Task: estimate the WC result for rhombohedral HfSiO4 (hafnium silicate) in R-3m, No. 166 (remark: doubtful: it includes the strain energy of another functional's geometry).
Answer: formation energy -2.51 eV atom⁻¹
In the lab, HfSiO4 (hafnon (zircon structure), I41/amd) shows a formation enthalpy of -2050.6 kJ/mol, or -3.5422 eV/atom (298 K, drop solution calorimetry).

Task: estimate the LDA result for full-Heusler VCo2Sn.
Answer: magnetic moment 0.75 μB per atom
As measured, it has a saturation moment per atom of 0.302 μB (L2_1 Heusler).

Q: What does PBE give for cubic Sr2HfTiO6 (strontium hafnium titanium oxide) in Fm-3m, No. 225 (+2.4% biaxial strain in (111), no Poisson relaxation)?
A: The m_h* (harmonic average over directions) is 1.298 m_e, the E_strain is 16.93 meV per atom and the mean biaxial stress (tension positive) is 8.440 GPa.

Q: What does PBEsol give for cubic Pt2MnGa intermetallic in Fm-3m, No. 225 (using the Co2MnGa cell parameters)?
A: The magnetic moment is 0.90 μB per atom.

Task: estimate the PBEsol result for hexagonal SiO2 (silica) in P6_422, No. 181 (+1.6% biaxial strain in (0001), no Poisson relaxation).
Answer: avg. NN distance r_NN 1.629 Å, minimum first-shell coordination distance d_min of Si 1.629 Å and longest Si–neighbour distance in the first coordination sphere 1.629 Å

Q: What does WC give for tetragonal Hf4CN2 in I-4m2, No. 119 (under uniaxial strain of -0.75% in the [110] direction)?
A: The electronic DOS in a window of about ±0.2 eV centered on the Fermi energy is 0.569 states/eV per atom.

Task: estimate the r²SCAN result for NbFeSb in F-43m (+4.5% shear strain between [001] and [110]).
Answer: avg. NN distance r_NN 2.510 Å, minimum first-shell coordination distance d_min of Nb 2.496 Å and longest Nb–neighbour distance in the first coordination sphere 2.636 Å

Q: What does HSE06@PBE give for pyrite-type ruthenium disulfide in Pa-3, No. 205 ((001) biaxial strain, ε = -1.5%)?
A: The computed energy gap is 1.66 eV.
When unstrained RuS2 (pyrite, Pa-3) is measured, the band gap is 1.3 eV (indirect, approximate, optical absorption).